* Al17O24(AsO4) (space group R3): HSE06 calculated min. direct gap 2.55 eV
* V4Mn5Co (space group P4/m): r2SCAN modulus of rigidity (G) 83 GPa, E 200 GPa
* Sr3LuScO6 (space group R-3c): r2SCAN calculated bandgap 4.21 eV
* Co2HfSi (space group P63/mmc): r2SCAN mass per unit volume 10.04 g/cm3, decomposition energy (negative if stable) 137 meV/atom, E_coh per atom 5.62 eV per atom, total density of states (TDOS) at EF 0.71 per eV per atom